Q: What does DFT-r2SCAN give for Ca₂CdS₃ [Immm] (remark: doubtful)?
A: The mean electronic relative permittivity is 5.579 and the long-wavelength refractive index (mean over directions) is 2.362.

Q: What does DFT-PBEsol give for KNa2SbSe3S [Cm] (remark: doubtful)?
A: The mean electronic relative permittivity is 5.410 and the long-wavelength refractive index (mean over directions) is 2.326.

Task: estimate the DFT-PBEsol result for Lu3AgO6 [P2/m] (remark: doubtful).
Answer: mean electronic relative permittivity 6.026 and long-wavelength refractive index (mean over directions) 2.455

Q: What does DFT-r2SCAN give for Ti2Rh2AsP [P-4m2] (on the lattice of Zr2Rh2AsP) (remark: doubtful)?
A: The mean electronic relative permittivity is 18.02 and the long-wavelength refractive index (mean over directions) is 4.245.

Task: estimate the DFT-PBEsol result for Cs2SnCl4I2 [I4/mmm] (remark: doubtful).
Answer: mean electronic relative permittivity 3.667 and long-wavelength refractive index (mean over directions) 1.915

Q: What does r2SCAN+D4 give for AsIn₃Te₄Zn [P1] (remark: doubtful)?
A: The mean electronic relative permittivity is 9.325 and the long-wavelength refractive index (mean over directions) is 3.054.

Task: estimate the r2SCAN+D3(BJ) result for Ge₂InO₇Sc [C2].
Answer: mean electronic relative permittivity 3.583 and long-wavelength refractive index (mean over directions) 1.893

Q: What does EV93 give for AgLi₂PS₄ [I4̄2m]?
A: The mean electronic relative permittivity is 4.754, the long-wavelength refractive index (mean over directions) is 2.180 and the birefringence (extraordinary less ordinary index) is -0.192.